Relaxed structures from a DFT study of interstitial Al at the 1/2⟨110⟩ edge dislocation in Al (Fm-3m)

They can include metastable forms and reference structures, such as a clean host or a free molecule. Learned potentials proposed many of the starting structures, and made any amorphous part.

The defect in the dipole's cell (Al745), relaxed in PBEsol with the first 502 atoms held:
745
Lattice="44.2214 0 0 0.0733 27.8419 2.4589 0 0 9.8355" pbc="T T T"
Al 5.705 1.381 0.748
Al 17.616 1.38 0.744
Al 8.663 1.494 0.717
Al 11.652 1.538 0.703
Al 14.649 1.497 0.713
Al 23.516 1.069 0.798
Al 44.054 1.094 0.795
Al 2.763 1.239 0.775
Al 20.571 1.227 0.774
Al 29.549 7.71 0.784
Al 32.38 7.662 0.786
Al 35.214 7.672 0.785
Al 38.047 7.735 0.78
Al 26.724 7.805 0.781
Al 40.875 7.838 0.775
Al 23.913 7.932 0.781
Al 43.688 7.966 0.775
Al 2.254 8.104 0.787
Al 21.132 8.079 0.795
Al 18.395 8.247 0.841
Al 4.997 8.258 0.827
Al 7.69 8.405 0.917
Al 15.707 8.394 0.939
Al 10.361 8.413 1.019
Al 13.035 8.398 1.031
Al 7.086 3.719 1.524
Al 16.238 3.718 1.517
Al 10.112 3.793 1.476
Al 13.195 3.79 1.47
Al 25.085 3.265 1.61
Al 42.499 3.298 1.605
Al 1.188 3.435 1.587
Al 22.164 3.411 1.589
Al 4.118 3.578 1.564
Al 19.221 3.568 1.561
Al 30.992 10.008 1.591
Al 33.796 9.988 1.591
Al 36.602 10.023 1.591
Al 28.193 10.083 1.593
Al 39.405 10.11 1.591
Al 25.406 10.202 1.598
Al 42.198 10.234 1.595
Al 0.751 10.38 1.605
Al 22.637 10.352 1.61
Al 3.505 10.539 1.625
Al 19.889 10.521 1.634
Al 0.529 17.454 1.637
Al 3.306 17.599 1.646
Al 20.097 17.596 1.641
Al 6.101 17.719 1.649
Al 17.312 17.719 1.646
Al 8.904 17.8 1.65
Al 11.71 17.828 1.65
Al 14.514 17.8 1.649
Al 6.241 10.697 1.658
Al 17.155 10.689 1.668
Al 8.977 10.79 1.696
Al 11.7 10.8 1.716
Al 14.421 10.78 1.704
Al 11.655 6.036 2.095
Al 8.524 6.027 2.199
Al 14.783 6.018 2.173
Al 5.454 5.922 2.335
Al 17.883 5.912 2.322
Al 32.364 5.342 2.441
Al 29.497 5.393 2.436
Al 35.23 5.352 2.439
Al 38.097 5.42 2.431
Al 26.625 5.492 2.425
Al 40.967 5.527 2.42
Al 23.745 5.62 2.411
Al 43.842 5.652 2.407
Al 2.512 5.784 2.388
Al 20.845 5.761 2.386
Al 40.745 12.508 2.413
Al 24.095 12.63 2.425
Al 43.51 12.657 2.426
Al 2.047 12.819 2.445
Al 21.346 12.799 2.448
Al 1.468 26.739 2.443
Al 22.008 26.727 2.445
Al 4.394 26.88 2.424
Al 19.069 26.879 2.423
Al 7.321 27.003 2.404
Al 16.133 27.007 2.401
Al 4.802 12.976 2.467
Al 18.598 12.964 2.473
Al 7.563 13.094 2.491
Al 10.326 13.146 2.512
Al 13.083 13.143 2.515
Al 15.841 13.085 2.497
Al 1.818 19.867 2.466
Al 21.592 19.866 2.459
Al 4.633 19.992 2.464
Al 18.784 19.995 2.46
Al 7.463 20.091 2.46
Al 10.297 20.148 2.455
Al 13.13 20.15 2.454
Al 15.961 20.096 2.456
Al 22.045 1.147 3.245
Al 1.297 1.166 3.244
Al 4.233 1.311 3.221
Al 19.095 1.305 3.219
Al 7.181 1.444 3.191
Al 16.135 1.446 3.186
Al 10.153 1.526 3.166
Al 13.155 1.528 3.164
Al 30.964 7.679 3.245
Al 33.797 7.66 3.245
Al 36.631 7.697 3.241
Al 28.135 7.753 3.241
Al 39.463 7.782 3.236
Al 25.316 7.866 3.239
Al 42.284 7.9 3.233
Al 0.865 8.034 3.237
Al 22.517 8.003 3.244
Al 42.591 1.023 3.263
Al 3.632 8.179 3.261
Al 19.757 8.16 3.271
Al 6.349 8.34 3.325
Al 17.047 8.333 3.343
Al 0.611 15.098 3.266
Al 22.78 15.08 3.26
Al 20.027 15.244 3.281
Al 3.373 15.255 3.282
Al 6.145 15.385 3.292
Al 17.263 15.379 3.293
Al 8.927 15.467 3.3
Al 11.709 15.494 3.305
Al 14.488 15.464 3.302
Al 3.112 22.243 3.283
Al 20.329 22.245 3.282
Al 5.983 22.359 3.272
Al 8.851 22.444 3.263
Al 14.583 22.448 3.261
Al 17.453 22.364 3.269
Al 11.717 22.477 3.258
Al 9.027 8.428 3.433
Al 11.697 8.394 3.499
Al 14.37 8.41 3.452
Al 11.652 3.796 3.923
Al 2.65 3.506 4.036
Al 20.697 3.488 4.035
Al 17.735 3.647 4
Al 5.596 3.651 4.005
Al 8.59 3.769 3.958
Al 14.726 3.768 3.95
Al 32.394 9.991 4.05
Al 35.199 9.999 4.049
Al 38.005 10.061 4.05
Al 26.541 3.199 4.078
Al 41.047 3.233 4.072
Al 23.627 3.337 4.059
Al 43.952 3.366 4.055
Al 29.592 10.04 4.051
Al 26.798 10.138 4.054
Al 40.803 10.168 4.051
Al 24.019 10.274 4.062
Al 43.587 10.305 4.057
Al 21.261 10.434 4.079
Al 2.13 10.458 4.072
Al 4.874 10.62 4.099
Al 18.521 10.609 4.109
Al 15.787 10.747 4.146
Al 7.609 10.757 4.136
Al 1.915 17.529 4.102
Al 21.483 17.522 4.095
Al 4.702 17.663 4.107
Al 18.706 17.662 4.103
Al 7.502 17.765 4.108
Al 10.307 17.821 4.109
Al 13.113 17.821 4.108
Al 15.914 17.766 4.107
Al 1.567 24.467 4.101
Al 21.895 24.46 4.102
Al 4.472 24.598 4.084
Al 18.979 24.6 4.082
Al 7.372 24.71 4.068
Al 16.072 24.715 4.065
Al 10.271 24.779 4.057
Al 13.17 24.782 4.056
Al 10.341 10.801 4.169
Al 13.059 10.794 4.173
Al 10.096 6.039 4.586
Al 13.213 6.032 4.57
Al 6.968 5.985 4.738
Al 16.353 5.978 4.715
Al 19.376 5.836 4.822
Al 3.973 5.853 4.828
Al 11.724 27.094 4.846
Al 33.797 5.339 4.899
Al 28.062 5.438 4.89
Al 30.931 5.361 4.898
Al 36.663 5.38 4.894
Al 39.532 5.47 4.885
Al 25.187 5.554 4.878
Al 42.403 5.588 4.873
Al 1.063 5.718 4.858
Al 22.299 5.689 4.859
Al 25.473 12.552 4.875
Al 42.129 12.58 4.878
Al 0.669 12.738 4.894
Al 22.72 12.714 4.894
Al 3.424 12.899 4.914
Al 19.973 12.884 4.919
Al 6.181 13.042 4.938
Al 17.221 13.032 4.944
Al 0.419 19.799 4.922
Al 3.223 19.931 4.925
Al 20.191 19.933 4.919
Al 6.047 20.046 4.921
Al 17.374 20.05 4.917
Al 8.88 20.126 4.916
Al 14.546 20.129 4.914
Al 11.713 20.156 4.913
Al 44.226 26.667 4.911
Al 2.931 26.811 4.892
Al 20.538 26.804 4.893
Al 5.857 26.946 4.872
Al 17.601 26.947 4.871
Al 8.787 27.05 4.854
Al 14.664 27.054 4.852
Al 8.945 13.128 4.961
Al 14.462 13.121 4.967
Al 11.705 13.151 4.976
Al 8.663 1.494 5.635
Al 11.652 1.538 5.621
Al 14.649 1.497 5.631
Al 23.516 1.069 5.716
Al 44.054 1.094 5.713
Al 2.763 1.239 5.692
Al 20.571 1.227 5.692
Al 5.705 1.381 5.666
Al 17.616 1.38 5.662
Al 29.549 7.71 5.702
Al 32.38 7.662 5.704
Al 35.214 7.672 5.702
Al 38.047 7.735 5.698
Al 26.724 7.805 5.698
Al 40.875 7.838 5.693
Al 23.913 7.932 5.698
Al 43.688 7.966 5.693
Al 2.254 8.104 5.704
Al 21.132 8.079 5.712
Al 4.997 8.258 5.745
Al 43.454 15.017 5.716
Al 1.99 15.178 5.734
Al 21.405 15.164 5.73
Al 4.758 15.325 5.746
Al 18.647 15.317 5.747
Al 1.674 22.179 5.749
Al 21.772 22.178 5.749
Al 4.548 22.304 5.736
Al 18.89 22.308 5.734
Al 7.418 22.407 5.726
Al 16.018 22.412 5.723
Al 10.284 22.468 5.719
Al 13.15 22.47 5.718
Al 18.395 8.247 5.759
Al 7.69 8.405 5.835
Al 7.536 15.433 5.756
Al 15.876 15.428 5.757
Al 10.318 15.488 5.762
Al 13.099 15.486 5.763
Al 10.361 8.413 5.937
Al 13.035 8.397 5.948
Al 15.707 8.394 5.856
Al 7.086 3.719 6.442
Al 16.238 3.718 6.435
Al 10.112 3.792 6.393
Al 13.195 3.789 6.388
Al 25.085 3.265 6.528
Al 42.499 3.298 6.522
Al 1.188 3.435 6.505
Al 22.164 3.411 6.507
Al 4.118 3.578 6.481
Al 19.221 3.568 6.479
Al 30.992 10.008 6.509
Al 33.796 9.988 6.508
Al 36.602 10.023 6.508
Al 28.193 10.083 6.511
Al 39.405 10.11 6.509
Al 25.406 10.202 6.516
Al 42.198 10.234 6.512
Al 0.751 10.38 6.522
Al 22.637 10.352 6.528
Al 3.505 10.539 6.543
Al 20.435 24.532 6.55
Al 5.922 24.658 6.534
Al 17.525 24.662 6.532
Al 8.822 24.752 6.52
Al 11.72 24.79 6.514
Al 14.621 24.756 6.518
Al 19.889 10.521 6.552
Al 6.241 10.697 6.576
Al 17.155 10.689 6.586
Al 8.977 10.79 6.614
Al 11.7 10.8 6.634
Al 14.421 10.78 6.622
Al 0.529 17.454 6.555
Al 3.306 17.599 6.564
Al 20.097 17.596 6.559
Al 6.101 17.719 6.567
Al 17.312 17.719 6.564
Al 8.904 17.8 6.567
Al 11.71 17.828 6.567
Al 14.514 17.8 6.566
Al 3.02 24.534 6.551
Al 11.655 6.036 7.013
Al 8.525 6.027 7.116
Al 14.782 6.018 7.09
Al 17.883 5.912 7.24
Al 38.097 5.42 7.349
Al 26.625 5.492 7.343
Al 40.967 5.527 7.338
Al 23.745 5.62 7.328
Al 43.842 5.652 7.325
Al 2.512 5.784 7.306
Al 20.845 5.761 7.304
Al 5.454 5.922 7.253
Al 40.745 12.508 7.331
Al 24.095 12.63 7.343
Al 43.51 12.657 7.344
Al 4.394 26.88 7.342
Al 19.069 26.879 7.341
Al 7.321 27.003 7.321
Al 16.133 27.007 7.319
Al 10.255 27.081 7.307
Al 13.195 27.084 7.307
Al 32.364 5.342 7.358
Al 29.497 5.393 7.354
Al 35.23 5.352 7.356
Al 2.047 12.819 7.362
Al 21.346 12.799 7.365
Al 4.802 12.976 7.385
Al 18.598 12.964 7.391
Al 7.563 13.094 7.408
Al 10.326 13.146 7.43
Al 13.083 13.143 7.433
Al 15.841 13.085 7.415
Al 1.818 19.867 7.383
Al 21.592 19.866 7.376
Al 4.633 19.992 7.382
Al 18.784 19.995 7.377
Al 7.463 20.091 7.377
Al 10.297 20.148 7.373
Al 13.13 20.15 7.372
Al 15.961 20.096 7.374
Al 1.468 26.739 7.361
Al 22.008 26.727 7.363
Al 4.233 1.311 8.139
Al 19.095 1.305 8.136
Al 7.181 1.444 8.108
Al 16.135 1.446 8.104
Al 10.153 1.526 8.083
Al 13.154 1.528 8.081
Al 42.591 1.023 8.18
Al 22.045 1.147 8.163
Al 1.297 1.166 8.161
Al 30.964 7.68 8.162
Al 33.797 7.66 8.162
Al 36.631 7.697 8.159
Al 28.135 7.753 8.158
Al 39.463 7.782 8.153
Al 25.316 7.866 8.156
Al 42.284 7.9 8.15
Al 0.865 8.034 8.155
Al 22.518 8.003 8.161
Al 3.632 8.179 8.178
Al 19.757 8.159 8.188
Al 6.349 8.34 8.242
Al 0.611 15.098 8.184
Al 22.78 15.08 8.178
Al 20.027 15.244 8.198
Al 3.373 15.255 8.199
Al 6.145 15.385 8.21
Al 17.263 15.379 8.211
Al 8.927 15.467 8.218
Al 11.709 15.494 8.223
Al 14.488 15.464 8.22
Al 3.112 22.243 8.201
Al 20.329 22.245 8.2
Al 5.983 22.359 8.19
Al 8.851 22.444 8.18
Al 14.583 22.448 8.178
Al 17.453 22.364 8.187
Al 11.717 22.477 8.176
Al 17.047 8.334 8.26
Al 9.026 8.428 8.35
Al 11.697 8.394 8.416
Al 14.37 8.41 8.369
Al 11.652 3.796 8.841
Al 17.735 3.647 8.917
Al 5.597 3.651 8.922
Al 8.59 3.769 8.875
Al 14.726 3.768 8.867
Al 26.541 3.199 8.996
Al 41.047 3.233 8.989
Al 23.627 3.337 8.976
Al 43.952 3.366 8.972
Al 2.649 3.506 8.953
Al 20.697 3.488 8.953
Al 29.592 10.04 8.968
Al 32.394 9.991 8.967
Al 35.199 9.999 8.967
Al 26.798 10.138 8.971
Al 38.005 10.061 8.967
Al 40.803 10.168 8.969
Al 24.019 10.274 8.979
Al 43.587 10.305 8.975
Al 21.261 10.434 8.996
Al 2.13 10.458 8.99
Al 4.874 10.62 9.017
Al 18.522 10.609 9.026
Al 1.915 17.529 9.019
Al 21.483 17.522 9.012
Al 4.702 17.663 9.024
Al 18.706 17.662 9.021
Al 7.502 17.765 9.025
Al 10.307 17.821 9.026
Al 13.113 17.821 9.025
Al 15.914 17.766 9.024
Al 1.567 24.467 9.018
Al 21.895 24.46 9.019
Al 4.472 24.598 9.001
Al 18.979 24.6 8.999
Al 7.372 24.71 8.985
Al 16.072 24.715 8.983
Al 10.271 24.779 8.975
Al 13.17 24.782 8.974
Al 15.787 10.747 9.063
Al 7.609 10.757 9.053
Al 10.341 10.801 9.086
Al 13.059 10.794 9.09
Al 10.095 6.039 9.503
Al 13.213 6.032 9.488
Al 16.352 5.978 9.631
Al 19.376 5.836 9.739
Al 3.973 5.853 9.745
Al 6.968 5.985 9.654
Al 33.797 5.339 9.816
Al 28.062 5.438 9.807
Al 30.931 5.361 9.815
Al 36.663 5.38 9.811
Al 39.532 5.47 9.802
Al 25.187 5.554 9.795
Al 42.403 5.588 9.79
Al 1.063 5.718 9.775
Al 22.299 5.689 9.777
Al 25.473 12.552 9.792
Al 42.129 12.58 9.795
Al 0.669 12.738 9.811
Al 22.72 12.714 9.812
Al 3.424 12.899 9.832
Al 19.973 12.884 9.837
Al 0.419 19.799 9.839
Al 3.223 19.932 9.842
Al 20.191 19.933 9.836
Al 6.047 20.046 9.838
Al 17.374 20.05 9.834
Al 8.88 20.126 9.833
Al 14.546 20.129 9.831
Al 11.713 20.156 9.83
Al 44.226 26.667 9.828
Al 2.931 26.811 9.81
Al 20.538 26.804 9.81
Al 5.857 26.946 9.79
Al 17.601 26.948 9.788
Al 8.787 27.05 9.771
Al 11.724 27.094 9.764
Al 14.664 27.054 9.77
Al 6.181 13.042 9.855
Al 17.221 13.032 9.861
Al 8.945 13.128 9.878
Al 14.462 13.122 9.884
Al 11.705 13.151 9.893
Al 43.454 15.017 10.633
Al 21.405 15.164 10.648
Al 7.418 22.407 10.643
Al 16.018 22.412 10.64
Al 10.284 22.468 10.636
Al 13.15 22.47 10.635
Al 1.99 15.178 10.651
Al 4.758 15.325 10.664
Al 18.647 15.317 10.664
Al 7.536 15.433 10.673
Al 15.876 15.428 10.674
Al 10.318 15.488 10.68
Al 13.099 15.486 10.681
Al 1.674 22.179 10.666
Al 21.772 22.178 10.667
Al 4.548 22.304 10.654
Al 18.89 22.308 10.651
Al 17.525 24.662 11.449
Al 8.822 24.751 11.437
Al 11.72 24.79 11.431
Al 14.621 24.756 11.435
Al 3.02 24.534 11.468
Al 20.435 24.532 11.468
Al 5.922 24.658 11.452
Al 10.255 27.081 12.225
Al 13.195 27.084 12.224
Al 32.329 0.705 0.837
Al 35.259 0.719 0.836
Al 29.388 0.808 0.821
Al 38.196 0.835 0.817
Al 26.446 0.941 0.812
Al 41.131 0.968 0.81
Al 30.905 3.046 1.632
Al 33.795 3.01 1.639
Al 27.999 3.147 1.622
Al 36.688 3.067 1.628
Al 39.592 3.176 1.617
Al 33.805 16.95 1.566
Al 31.068 16.986 1.579
Al 36.543 16.999 1.587
Al 28.342 17.122 1.597
Al 39.268 17.144 1.609
Al 25.61 17.275 1.616
Al 42.002 17.295 1.625
Al 22.862 17.438 1.632
Al 32.402 12.312 2.407
Al 35.191 12.318 2.408
Al 29.621 12.37 2.409
Al 37.974 12.387 2.41
Al 26.852 12.482 2.414
Al 32.471 19.261 2.393
Al 35.143 19.267 2.397
Al 29.804 19.4 2.397
Al 37.812 19.425 2.413
Al 27.101 19.555 2.431
Al 40.519 19.577 2.445
Al 24.365 19.709 2.452
Al 43.261 19.724 2.462
Al 33.874 26.235 2.515
Al 30.846 26.315 2.488
Al 36.877 26.337 2.487
Al 27.868 26.461 2.479
Al 39.845 26.484 2.477
Al 24.93 26.596 2.46
Al 42.774 26.613 2.46
Al 33.799 14.627 3.219
Al 31.034 14.664 3.223
Al 36.566 14.675 3.227
Al 28.275 14.768 3.23
Al 39.327 14.787 3.236
Al 25.527 14.913 3.246
Al 30.859 0.738 3.291
Al 33.792 0.668 3.304
Al 36.727 0.762 3.289
Al 27.919 0.868 3.273
Al 39.661 0.896 3.271
Al 24.977 1.007 3.265
Al 42.079 14.935 3.252
Al 28.899 21.833 3.31
Al 38.76 21.853 3.317
Al 26.023 21.971 3.295
Al 41.634 21.986 3.299
Al 0.264 22.115 3.293
Al 23.176 22.105 3.292
Al 35.435 21.734 3.646
Al 32.315 21.73 3.68
Al 29.706 17.046 4.049
Al 32.445 16.958 4.043
Al 35.167 16.966 4.047
Al 32.353 3.013 4.096
Al 35.239 3.023 4.094
Al 29.453 3.09 4.086
Al 38.139 3.116 4.081
Al 37.904 17.064 4.059
Al 26.977 17.197 4.067
Al 40.634 17.217 4.077
Al 24.238 17.355 4.083
Al 43.376 17.373 4.091
Al 30.69 24.013 4.136
Al 37.012 24.039 4.143
Al 27.702 24.197 4.129
Al 39.989 24.214 4.126
Al 24.785 24.328 4.111
Al 42.898 24.339 4.11
Al 33.881 23.969 4.258
Al 31.151 19.338 4.821
Al 36.469 19.35 4.84
Al 33.812 19.406 4.797
Al 31.01 12.335 4.867
Al 33.797 12.307 4.866
Al 36.584 12.346 4.868
Al 28.235 12.422 4.87
Al 39.363 12.444 4.87
Al 28.472 19.487 4.871
Al 39.15 19.508 4.886
Al 25.746 19.636 4.9
Al 41.878 19.654 4.912
Al 22.983 19.782 4.915
Al 29.363 26.371 4.934
Al 38.355 26.396 4.933
Al 26.396 26.526 4.925
Al 41.308 26.544 4.923
Al 23.465 26.661 4.912
Al 32.343 26.237 4.954
Al 35.383 26.256 4.959
Al 35.249 0.691 5.749
Al 29.391 0.799 5.739
Al 38.194 0.826 5.737
Al 26.448 0.938 5.729
Al 41.129 0.966 5.726
Al 32.415 14.633 5.68
Al 35.185 14.638 5.682
Al 29.652 14.71 5.685
Al 37.949 14.724 5.691
Al 26.901 14.839 5.698
Al 40.702 14.86 5.705
Al 24.155 14.996 5.713
Al 30.35 21.771 5.73
Al 37.319 21.786 5.744
Al 27.45 21.908 5.734
Al 40.21 21.925 5.743
Al 24.597 22.037 5.741
Al 43.062 22.051 5.746
Al 32.336 0.679 5.752
Al 33.859 21.746 6.241
Al 30.908 3.041 6.547
Al 27.999 3.145 6.539
Al 36.684 3.061 6.544
Al 39.591 3.175 6.534
Al 31.072 16.996 6.5
Al 33.807 16.954 6.485
Al 36.539 17.008 6.509
Al 28.345 17.129 6.514
Al 39.266 17.148 6.525
Al 25.611 17.279 6.532
Al 42.001 17.298 6.542
Al 22.862 17.439 6.548
Al 33.796 3.01 6.553
Al 32.194 23.953 6.603
Al 35.518 23.969 6.616
Al 29.186 24.13 6.599
Al 38.516 24.148 6.594
Al 26.236 24.263 6.576
Al 41.451 24.28 6.575
Al 0.128 24.406 6.565
Al 23.335 24.397 6.566
Al 32.402 12.313 7.326
Al 35.191 12.319 7.326
Al 29.62 12.371 7.328
Al 37.975 12.388 7.329
Al 26.852 12.483 7.331
Al 32.498 19.301 7.252
Al 35.124 19.313 7.266
Al 29.833 19.422 7.308
Al 37.789 19.442 7.326
Al 27.122 19.569 7.344
Al 40.503 19.587 7.358
Al 24.372 19.709 7.366
Al 43.255 19.724 7.375
Al 33.859 26.138 7.427
Al 30.85 26.288 7.42
Al 36.873 26.312 7.416
Al 27.867 26.453 7.388
Al 39.844 26.477 7.385
Al 24.93 26.593 7.377
Al 42.774 26.61 7.377
Al 33.8 14.631 8.135
Al 31.032 14.665 8.14
Al 36.568 14.674 8.144
Al 28.275 14.768 8.149
Al 31.719 21.71 8.15
Al 30.873 0.729 8.196
Al 33.794 0.68 8.209
Al 36.712 0.75 8.193
Al 27.918 0.872 8.192
Al 39.663 0.9 8.19
Al 24.978 1.007 8.181
Al 39.327 14.787 8.155
Al 25.527 14.913 8.163
Al 42.079 14.935 8.168
Al 35.953 21.722 8.168
Al 28.834 21.84 8.156
Al 38.823 21.859 8.175
Al 25.997 21.969 8.188
Al 41.658 21.986 8.196
Al 0.268 22.114 8.203
Al 23.171 22.104 8.201
Al 32.352 3.017 9.009
Al 35.24 3.028 9.008
Al 29.457 3.088 9
Al 38.135 3.115 8.996
Al 32.436 16.964 8.95
Al 35.175 16.97 8.955
Al 29.702 17.05 8.962
Al 37.909 17.066 8.972
Al 26.973 17.194 8.981
Al 40.638 17.214 8.992
Al 24.236 17.352 8.999
Al 43.379 17.371 9.007
Al 27.695 24.19 9.047
Al 39.998 24.212 9.044
Al 24.78 24.329 9.029
Al 42.904 24.34 9.028
Al 33.842 23.662 9.093
Al 30.686 24.034 9.127
Al 37.034 24.058 9.107
Al 33.807 19.311 9.719
Al 31.01 12.335 9.785
Al 33.797 12.307 9.784
Al 36.585 12.346 9.786
Al 28.234 12.421 9.787
Al 39.363 12.443 9.788
Al 31.142 19.332 9.75
Al 36.476 19.347 9.766
Al 28.451 19.475 9.779
Al 39.167 19.497 9.797
Al 25.731 19.627 9.812
Al 41.89 19.646 9.825
Al 22.979 19.779 9.83
Al 26.397 26.525 9.842
Al 41.308 26.544 9.84
Al 23.466 26.662 9.829
Al 32.39 26.188 9.864
Al 35.338 26.2 9.858
Al 29.348 26.38 9.858
Al 38.369 26.405 9.856
Al 32.415 14.636 10.595
Al 35.184 14.641 10.597
Al 29.65 14.707 10.603
Al 37.951 14.721 10.608
Al 26.899 14.837 10.614
Al 40.704 14.858 10.621
Al 24.154 14.993 10.63
Al 29.976 21.72 10.629
Al 32.536 21.555 10.732
Al 35.067 21.563 10.725
Al 37.64 21.752 10.651
Al 27.31 21.892 10.655
Al 40.326 21.915 10.663
Al 24.56 22.035 10.666
Al 43.091 22.051 10.67
Al 29.171 24.139 11.535
Al 38.533 24.159 11.532
Al 26.23 24.271 11.499
Al 41.459 24.287 11.498
Al 0.129 24.409 11.486
Al 23.333 24.401 11.486
Al 32.279 24.029 11.648
Al 35.482 24.029 11.621
